{"compound": "SnSi3CGe3", "space_group": "Pmm2", "system": "neutral Sn-on-Si antisite (next to 2 C), 32-atom cell, from the pure elements", "method": "PET-OMat-S (machine-learned potential)", "defect formation energy [eV]": -0.03}
{"compound": "hexagonal ordered Ta₀.₅Nb₀.₅N", "space_group": "#187", "system": "neutral point defect V_N, 48-atom supercell, referenced to the pure elements", "method": "DFT-r2SCAN", "defect formation energy [eV]": 3.11}
{"compound": "trigonal SbBN₂", "space_group": "#164", "system": "neutral point defect V_B, 32-atom supercell, referenced to the pure elements", "method": "DFT (LDA)", "remark": "doubtful: it includes the strain energy of another functional's geometry", "defect formation energy [eV]": 5.49}
{"compound": "rhombohedral TiCrC₂", "space_group": "#166", "system": "neutral point defect Ti_Cr, 28-atom supercell, referenced to the pure elements", "method": "DFT (LDA)", "remark": "doubtful: it includes the strain energy of another functional's geometry", "defect formation energy [eV]": -1.87}
{"compound": "rhombohedral LaSc₂BiO₆", "space_group": "#146", "system": "neutral point defect Biᵢ, 30-atom supercell, referenced to the pure elements", "method": "SevenNet-l3i5+D3(BJ) (machine-learned potential)", "defect formation energy [eV]": 5.52}
{"compound": "rhombohedral LiAl", "space_group": "#166", "system": "neutral point defect Li_Al, +2% biaxial (111) strain, 32-atom supercell, Li-rich conditions", "method": "DFT-PBEsol", "defect formation energy [eV]": -0.45}
{"compound": "orthorhombic ordered In₀.₅Ga₀.₅P₀.₇₅As₀.₂₅", "space_group": "#25", "system": "neutral point defect V_As, 32-atom supercell, referenced to the pure elements", "method": "MACE-MPA-0 (machine-learned potential)", "defect formation energy [eV]": 1.94}
{"compound": "hexagonal ordered W₀.₅Mo₀.₅Se₂", "space_group": "#187", "system": "neutral point defect W_Mo, 24-atom supercell, referenced to the pure elements", "method": "DFT (LDA)", "remark": "doubtful: it includes the strain energy of another functional's geometry", "defect formation energy [eV]": 0.37}
{"compound": "willemite-II Si3N4", "space_group": "I-43d", "system": "neutral O interstitial, 56-atom cell, N-rich", "method": "SevenNet-l3i5 (machine-learned potential)", "defect formation energy [eV]": 2.27}
{"compound": "trigonal NbSi₂", "space_group": "#153", "system": "neutral point defect V_Si, 27-atom supercell, Nb-rich conditions", "method": "DFT-PBEsol", "defect formation energy [eV]": 1.95}
{"compound": "orthorhombic Ga₂Al₂N₃P", "space_group": "#25", "system": "neutral point defect Al_Ga (next to 4 N), 32-atom supercell, referenced to the pure elements", "method": "DFT-PBE", "remark": "doubtful: it includes the strain energy of another functional's geometry", "defect formation energy [eV]": -1.87}
{"compound": "monoclinic Si₄CGe₃", "space_group": "#6", "system": "neutral point defect V_Si (site 1 of 8), 32-atom supercell, referenced to the pure elements", "method": "DFT-PBE", "defect formation energy [eV]": 1.52}
{"compound": "Zn2SSe", "space_group": "R3m", "system": "neutral Se vacancy, 28-atom cell, from the pure elements", "method": "DFT-PBE", "remark": "doubtful: it includes the strain energy of another functional's geometry", "defect formation energy [eV]": 2.79}
{"compound": "rock-salt CaTe", "space_group": "#225", "system": "neutral point defect Cuᵢ, 32-atom supercell, Te-rich conditions", "method": "DFT-PBE", "defect formation energy [eV]": 1.63}
{"compound": "anatase IrO₂", "system": "neutral point defect Nᵢ, 30-atom supercell, O-rich conditions", "method": "MACE-MPA-0 (machine-learned potential)", "defect formation energy [eV]": 1.91}
{"compound": "cubic ordered Mg₀.₅Zn₀.₅Al₂O₄", "space_group": "#216", "system": "neutral point defect Hᵢ, 28-atom supercell, referenced to the pure elements", "method": "SevenNet-l3i5 (machine-learned potential)", "defect formation energy [eV]": 2.74}
{"compound": "tetragonal CSi₇", "space_group": "#115", "system": "neutral point defect V_C, 32-atom supercell, C-rich conditions", "method": "SCAN", "remark": "doubtful: it includes the strain energy of another functional's geometry", "defect formation energy [eV]": 0.99}
{"compound": "body-centered cubic K", "system": "neutral point defect Kᵢ, 32-atom supercell, referenced to the pure elements", "method": "PET-OMAD-S (machine-learned potential)", "defect formation energy [eV]": 0.50}
{"compound": "monoclinic Ti₃MoSi₂C₆", "space_group": "#5", "system": "neutral point defect V_Si, 36-atom supercell, referenced to the pure elements", "method": "DFT-r2SCAN", "defect formation energy [eV]": 3.37}
{"compound": "trigonal ordered Zn₀.₅Hg₀.₅S₀.₅Te₀.₅", "space_group": "#156", "system": "neutral point defect V_Hg, 36-atom supercell, referenced to the pure elements", "method": "r2SCAN+D3(BJ)", "remark": "doubtful: it includes the strain energy of another functional's geometry", "defect formation energy [eV]": 2.19}
{"compound": "CuPt-ordered In₀.₅Ga₀.₅P", "space_group": "#160", "system": "neutral point defect In_P (next to 1 Ga and 3 In), 28-atom supercell, referenced to the pure elements", "method": "DFT-PBEsol", "defect formation energy [eV]": 3.04}
{"compound": "hexagonal NbWS₄", "space_group": "#187", "system": "neutral point defect V_Nb, 24-atom supercell, referenced to the pure elements", "method": "SevenNet-0 (machine-learned potential)", "remark": "doubtful: it includes the strain energy of another functional's geometry", "defect formation energy [eV]": 4.44}
{"compound": "rhombohedral ordered In₀.₅Ga₀.₅AlO₃", "space_group": "#146", "system": "neutral point defect Hᵢ, 40-atom supercell, referenced to the pure elements", "method": "DFT-PBEsol", "remark": "doubtful: it includes the strain energy of another functional's geometry", "defect formation energy [eV]": 2.11}
{"compound": "trigonal In₂GaSb₃", "space_group": "#156", "system": "neutral point defect V_In (site 2 of 2), 24-atom supercell, referenced to the pure elements", "method": "r2SCAN+SOC", "remark": "doubtful: it includes the strain energy of another functional's geometry", "defect formation energy [eV]": 2.63}
{"compound": "In2Ga2SSe3", "space_group": "P3m1", "system": "neutral S-on-Se antisite (site 1 of 3), under -0.5% of biaxial strain in the (0001) plane, 32-atom cell, from the pure elements", "method": "revPBE+D3(BJ)", "remark": "doubtful: it includes the strain energy of another functional's geometry", "defect formation energy [eV]": -0.42}
{"compound": "body-centered cubic Mo", "system": "neutral point defect Moᵢ, 32-atom supercell, referenced to the pure elements", "method": "MACE-MPA-0 (machine-learned potential)", "defect formation energy [eV]": 8.76}
{"compound": "Ge3Si2C3", "space_group": "P3m1", "system": "neutral Si vacancy (site 2 of 2), 32-atom cell, from the pure elements", "method": "MACE-MPA-0 (machine-learned potential)", "defect formation energy [eV]": -0.15}
{"compound": "GeSb₂Se₄", "system": "neutral point defect V_Se (site 2 of 4) in a sheet, 28-atom supercell, referenced to the pure elements", "method": "rev-vdW-DF2", "defect formation energy [eV]": 1.59}
{"compound": "orthorhombic Zn₃SeTe₂", "space_group": "#36", "system": "neutral point defect V_Zn (site 1 of 3), 24-atom supercell, referenced to the pure elements", "method": "DFT-PBE", "defect formation energy [eV]": 2.27}
{"compound": "vacancy-ordered double perovskite Cs₂MoCl₆", "system": "neutral point defect Csᵢ, 36-atom supercell, referenced to the pure elements", "method": "DFT-r2SCAN", "remark": "doubtful: it includes the strain energy of another functional's geometry", "defect formation energy [eV]": -2.77}
{"compound": "orthorhombic ordered W₀.₂₅Mo₀.₇₅Se₂", "space_group": "#25", "system": "neutral point defect Se_Mo (site 1 of 3), 24-atom supercell, referenced to the pure elements", "method": "DFT (LDA)", "remark": "doubtful: it includes the strain energy of another functional's geometry", "defect formation energy [eV]": 5.07}
{"compound": "orthorhombic Ti₃MoN₂", "space_group": "#44", "system": "neutral point defect Bᵢ, -3% biaxial strain in the (001) plane ({001} in the parent tetragonal cell), 30-atom supercell, referenced to the pure elements", "method": "DFT (LDA)", "remark": "doubtful: it includes the strain energy of another functional's geometry", "defect formation energy [eV]": -0.83}